Simulation summary

At the HISS level, La4PtNi2Pd (Pmm2) shows a N(E) within ~0.4 eV of E<sub>F</sub> of 0.613 states/eV per atom and a ΔH<sub>mix</sub> relative to La<sub>4</sub>PtPd<sub>3</sub> (Pmm2) and La<sub>4</sub>PtNi<sub>3</sub> (Pmm2) of 8.719 meV per atom.